Crystal; System; Method; Remark; Formation energy at the electrode's Fermi level (against graphite) [eV]
interstitial C atom in a stack of amorphous HfO2 and amorphous SiO2 contacted on both sides by TiN(001) electrodes, with 1.7 additional O atoms per square nanometre; in the electrode's outer plane at interface 1 (with the amorphous HfO2), 8.6×10¹³ per cm²; r²SCAN; "one site in one model; includes a wider rearrangement of the stack; not checked against measurements"; 1.41